## V₂Li₄F₉ in P-3c1
DFT (r2SCAN) results
formation energy: -3.19 eV/atom

## CdCu₂SiTe₂Se₂ in Fmm2, temperature: 300
Boltzmann equation in the hybrid HSE06 results
direction-averaged lattice thermal conductivity κ_lat at room temperature from the HSE06 phonon BTE: 3.02 W m-1 K-1
lattice thermal conductivity along the least conductive direction at room temperature (BTE, HSE06): 2.63 W m-1 K-1
max-to-min anisotropy ratio of the phonon thermal conductivity at room temperature from HSE06 BTE calculations: 1.29
HSE06-BTE average phonon linewidth normalized by frequency at room temperature: 3.00 %
fractional contribution of the wave-like channel to κph at room temperature (BTE, HSE06 force constants): 3.00 %

## Ir₃VHf₂(10-14) surface in R-3m
DFT (r2SCAN) results
surface energy σ: 2.57 J/m²

## pyrochlore samarium stannate, temperature: 300
Boltzmann equation in r2SCAN results
directionally averaged lattice contribution to the thermal conductivity at room temperature (DFT, r2SCAN): 5.08 W m-1 K-1
r2SCAN BTE phonon thermal conductivity κph in the direction of poorest heat conduction at room temperature: 5.08 W m-1 K-1
ratio of largest to smallest principal lattice thermal conductivity at room temperature from the phonon Boltzmann equation at the r²SCAN level: 1.00
mean relative phonon linewidth at room temperature (r2SCAN): 3.0 %
relative coherence contribution to the lattice thermal conductivity at room temperature (BTE, r2SCAN): 8.66 %

## Ti2BC in Cmcm, (111) surface
DFT (r2SCAN) results
work function φ: 4.19 eV

## ZnHf₂C in Cmcm
DFT (r2SCAN) results
rigidity modulus: 81 GPa
E: 205 GPa

## Gd3Al5O12 in Ia-3d, U: 5, valence: 3
r2SCAN+U, with Gd³⁺ and U = 5 eV results
r2SCAN+U energy of the highest occupied 4f state: -4.2 eV
r2SCAN+U energy of the lowest unoccupied 4f state: 7.4 eV

## Cu₂Ba₃O₅ in Immm
r2SCAN+U results
density: 6.31 g cm⁻³
energy above the convex hull of competing phases: 25 meV per atom

## sodium zinc orthosilicate (Na₂ZnSiO₄) in Pc, temperature: 300
DFT (r2SCAN) results
lattice thermal conductivity κL in the c direction at room temperature from the phonon BTE with the r2SCAN functional: 6.23 W m-1 K-1

## BiSb₂Se₃ in P-3m1
r2SCAN+rVV10 results
theoretical band gap Eg: 0.00 eV

## strontium hexahydroxocuprate(II) (Sr₂Cu(OH)₆) in P2₁/c
r2SCAN+U results
rigidity modulus: 34 GPa
E: 86 GPa

## RuEuB₄(010) surface in Pbam
DFT (r2SCAN) results
work function φ: 3.46 eV

## Zn₃Pd₄ in R-3
DFT (r2SCAN) results
atomic volume: 14.1 Å³/atom

## Nb₃SBr₄Cl₃ in P3m1
a photodiode's simulation (drift-diffusion, with HSE06's gap and AMSET on r2SCAN's bands) results
photodetector bandwidth: 0.15 GHz
bandwidth-efficiency product (BEP): 0.15 GHz
saturation photocurrent density: 5.0 A/cm²
QE (λ = 355 nm): 100 %

## AgSr₃ in Pnma
DFT (r2SCAN) results
atomic volume: 43.0 Å³/atom

## CuNbSi in Pnma, spin-orbit: if heavy
linear response in r2SCAN results
electron-phonon coupling constant λ: 0.08